Computed values

BiLiSr(100) slab (No. 62), film thickness 4.0 Å | MVS | E_vac − E_CBM 1.06 eV
AgGa2LiS4 (No. 82) | optB88-vdW (remark: doubtful) | hole eff. mass (directional harmonic avg.) 0.733 m_0